DFT results

At the LAK on r2SCAN geometries level, an In atom (bonded to 6 O; to 4 O without the defect; 2.63 Å from the defect) at interstitial H (charge +1; as a hydroxyl; nearest metals Zn at 2.6 Å, In at 2.6 Å, In at 2.7 Å, Ga at 3.3 Å and Ga at 3.6 Å) in low-density amorphous InGaZnO4 (4.75 g/cm³) (remark: such values missed their lab check, which had only other elements; a learned potential made the glass; includes a lasting rearrangement of the glass) shows a quadrupole coupling C_Q of ¹¹⁵In of -158 MHz.